Computed values

Compound	Symmetry	Case	Functional	Remark	Surface energy γ [J m⁻²]
(110) orthorhombic PtMo surface	Pmma	film 7.0 angstroms in thickness	MACE-MPA-0 (machine-learned potential)	-	2.48
PdZn3	I4/mmm	(100) surface, 9.4 Å film	SG4	doubtful: it includes the strain energy of another functional's geometry	1.42
(11$\bar{2}$0) rhombohedral CuAg$_{6}$ surface	R$\bar{3}$	film 11.2 angstroms in thickness	HSE06	doubtful: it includes the strain energy of another functional's geometry	0.96
(100) Gd2S3-type Sc$_{2}$O$_{3}$ surface	-	film 5.6 angstroms in thickness	rigid-ion Morse (force field)	-	0.83
(0001) rhombohedral Al$_{2}$HfSc$_{4}$ surface	R$\bar{3}$m	film 14.5 angstroms in thickness	PBEsol	-	1.29
(11$\bar{2}$0) rhombohedral Al$_{3}$RhS$_{6}$ surface	R$\bar{3}$	film 6.0 angstroms in thickness	r2SCAN	-	0.61
(10$\bar{1}$1) rhombohedral Ni$_{6}$Nb$_{2}$Ta$_{5}$ surface	R$\bar{3}$m	film 8.3 angstroms in thickness	PET-OMat-S (machine-learned potential)	-	2.61
(101) tetragonal Ru$_{2}$LaSb$_{2}$ surface	I4/mmm	film 4.1 angstroms in thickness	r2SCAN	-	1.13
HfZrO4	I41/amd	(110) surface, 5.3 Å film	PBEsol	-	1.80
(11$\bar{2}$0) rhombohedral Ga$_{3}$ZnCo$_{4}$ surface	R$\bar{3}$m	film 8.0 angstroms in thickness	PBEsol	-	2.02
(010) orthorhombic InSc$_{2}$Y$_{3}$N$_{6}$ surface	Cmmm	film 21.3 angstroms in thickness	LDA	doubtful: it includes the strain energy of another functional's geometry	1.35
(010) monoclinic CuAuRb$_{2}$Te$_{2}$ surface	C2/m	film 8.1 angstroms in thickness	PET-OMAD-S (machine-learned potential)	-	0.25
(001) rock-salt CrN surface	Fm$\bar{3}$m	film 6.1 angstroms in thickness	TM	not the ground state	1.69
(10$\bar{1}$0) hexagonal CuGe surface	P6$_{3}$/mmc	film 13.1 angstroms in thickness	LDA	doubtful: it includes the strain energy of another functional's geometry	1.32
(10$\bar{1}$1) trigonal Ca$_{2}$BaP$_{2}$ surface	P$\bar{3}$m1	film 14.5 angstroms in thickness	optB88-vdW	doubtful: it includes the strain energy of another functional's geometry	0.60
quaternary Heusler CrFeCoGe	F-43m	(110) surface, 8.0 Å film	BEEF-vdW	doubtful: it includes the strain energy of another functional's geometry	1.91
Ba2AuSe	Cmcm	(001) surface, 11.8 Å film	r2SCAN	-	0.60
(010) monoclinic Co$_{3}$CsO$_{6}$ surface	C2/m	film 8.4 angstroms in thickness	SevenNet-l3i5 (machine-learned potential)	-	0.79
(10$\bar{1}$1) rhombohedral Ni$_{3}$Ge$_{2}$ surface	R$\bar{3}$m	film 8.3 angstroms in thickness	HSE06	doubtful: it includes the strain energy of another functional's geometry	1.51
(11$\bar{2}$0) rhombohedral TiSrF$_{6}$ surface	R$\bar{3}$m	film 3.6 angstroms in thickness	r2SCAN+SOC	doubtful: it includes the strain energy of another functional's geometry	0.28
SrCu2Se2	P-3m1	(11-20) surface, 8.2 Å film	rev-vdW-DF2	doubtful: it includes the strain energy of another functional's geometry	0.53
(001) monoclinic AgLaSrSe$_{3}$ surface	P2$_{1}$/m	film 9.7 angstroms in thickness	mBEEF	doubtful: it includes the strain energy of another functional's geometry	0.29
(101) tetragonal InNb$_{5}$ surface	P4/mmm	film 9.6 angstroms in thickness	HSE06	doubtful: it includes the strain energy of another functional's geometry	2.23
(010) monoclinic In$_{2}$RbCsO$_{2}$ surface	Cm	film 3.6 angstroms in thickness	r2SCAN+D3(BJ)-ATM	doubtful: the cells may differ in a second way, such as a distortion that only some of them made, so their differences needn't come from the stated change	0.30